{"formula": "LiCaGa", "sg": "Pnma", "case": "wavelength: 350, thickness: 10", "xc": "PBEsol, for the best-conducting or the mean polarisation", "first plasmon energy Ep (best-conducting or mean polarisation) [eV]": 11.08}
{"formula": "Li₃AlF₆", "sg": "R3", "xc": "DFT-r2SCAN", "εs": 7}
{"formula": "TiWP₂", "sg": "Imm2", "xc": "DFT-r2SCAN", "width of the energy window where the principal components of Re ε differ in sign [eV]": 0.00, "C*ab": 4, "lightness L*": 77, "CIELAB red–green component": -1, "yellowness (b*)": 4, "minimum principal-axis plasma energy ħω_p,min [eV]": 0.99}
{"formula": "Hf₂CN", "sg": "R-3m", "xc": "phonons alone in r²SCAN, at 300 K", "electronic mean free path ℓ at T = 300 K calculated with r²SCAN [nm]": 9.9}
{"formula": "Ac₂PdTl₄In₄", "sg": "P4/mmm", "xc": "DFT-r2SCAN", "formation energy per atom [eV per atom]": -0.4}
{"formula": "RbNaZnTe₂", "sg": "C2/m", "xc": "r²SCAN+rVV10", "εs": 7}
{"formula": "LiRuO₂", "sg": "Pnnm", "xc": "r²SCAN, for the best-conducting or the mean polarisation", "first plasmon energy Ep (best-conducting or mean polarisation) [eV]": 9.92}
{"formula": "PtInGa", "sg": "F-43m", "xc": "DFT-r2SCAN", "formation energy per atom [eV per atom]": -0.6}
{"formula": "Sr2BiNbO6", "sg": "P21/c", "xc": "DD-r²SCANH with spin-orbit coupling", "theoretical bandgap energy [eV]": 3.1}
{"formula": "BaCaAs₂O₇", "sg": "P-1", "xc": "r²SCAN+rVV10", "ρ [g/cc]": 4.50, "cohesive energy of the solid [eV per atom]": 5.11}
{"formula": "ordered Hg₀.₅Cd₀.₅S", "sg": "Ibam", "xc": "r²SCAN+rVV10", "formation energy per atom [eV per atom]": -0.5}
{"formula": "wolframite InNbO₄", "xc": "derived from G₀W₀@r²SCAN", "theoretical G0W0 band gap [eV]": 5.00}
{"formula": "Tl₂Ac₂SnTe₅", "sg": "Cm", "xc": "r²SCAN+rVV10", "lowest optical phonon frequency ω_opt(Γ) [cm-1]": 32, "phonon ω_max [cm-1]": 142}
{"formula": "K2TcH9", "sg": "P-62m", "xc": "r²SCAN, of the electrons alone, at long wavelengths", "index of refraction": 1.647, "refractive index anisotropy (Δn)": 0.001}
{"formula": "ZrMoP", "sg": "P-62m", "xc": "PBEsol, Reuss's bound at 300 K", "Reuss lower bound on the bulk modulus at T = 300 K from GGA-PBEsol [GPa]": 208}
{"formula": "CuSiP₂", "sg": "I-42d", "xc": "PBEsol, at 300 K with vibrations", "PBEsol volume at 300 K including vibrational effects [A^3/atom]": 17.60}
{"formula": "Nb₂TcB₂", "sg": "P4/mbm", "xc": "PBEsol with the coupling to phonons", "electronic specific heat coefficient γ [mJ/(mol K²)]": 7.80}
{"formula": "SrMgSbH", "sg": "P3m1", "case": "temperature: 600, doping: 20", "xc": "a relaxation time of 10 fs in r²SCAN with spin-orbit coupling", "(S²σ)_max for electron doping (CRTA, τ = 10 fs, T = 600 K) [μW/(cm K²)]": 51.4, "maximum p-type power factor at 600 K (τ = 10 fs) [μW/(cm K²)]": 19.5}
{"formula": "Li₂CaSiO₄", "sg": "I-42m", "xc": "HSE06, on the structure from r²SCAN", "high-frequency dielectric constant (HSE06)": 2.82}
{"formula": "LuPtB", "sg": "Pnma", "case": "wavelength: 633, thickness: 10", "xc": "PBE, from the optical spectrum", "free-carrier plasma frequency ωp [eV]": 3.10}
{"formula": "ordered Zr₀.₅Ti₀.₅C", "sg": "R-3m", "xc": "DFT-r2SCAN", "formation energy per atom [eV per atom]": -0.9}
{"formula": "ThPtSi", "sg": "P-6m2", "xc": "DFT-r2SCAN", "average volume per atom [A^3/atom]": 21}
{"formula": "alpha-Na3PO4", "sg": "P-421c", "experiment": "refractive index 1.493 (at 589 nm, least principal value)", "xc": "r²SCAN, of the electrons alone, at long wavelengths", "index of refraction": 1.510, "refractive index anisotropy (Δn)": 0.004}
{"formula": "ZrRu3C", "sg": "Pm-3m", "xc": "DFT-PBE", "ρ [g/cc]": 9.87, "formation energy ΔEcp relative to the most competing phases [meV/atom]": 8, "cohesive energy of the solid [eV per atom]": 7.20, "DOS(EF) [per eV per atom]": 0.30}